According to DFT-PBE, Na5AgF6 in P2/m (+0.8% uniaxial strain along [100]) has an energy relative to the unstrained cell of 0.130 meV/atom and a uniaxial stress, positive in tension of 0.481 GPa.
At the DFT-HSE06 level, ScPb2TaO6 in Pmm2 (+0.5% biaxial strain in the (001) plane) shows a calculated band gap of 3.51 eV.